{"compound": "MgAl2O4 spinel", "space_group": "Fd-3m", "system": "interstitial As", "method": "HSE06 hybrid DFT", "remark": "the guest may have taken a host atom's site", "nearest-neighbour As–Al distance, charge state -3 [Å]": 2.29}
{"compound": "aluminum antimonide", "system": "arsenic at an interstitial site (As_i)", "method": "HSE06 hybrid DFT", "nearest-neighbour As–Al distance, charge state +1 [Å]": 2.64, "nearest-neighbour As–Al distance, charge state 0 [Å]": 2.40, "nearest-neighbour As–Al distance, charge state -1 [Å]": 2.34}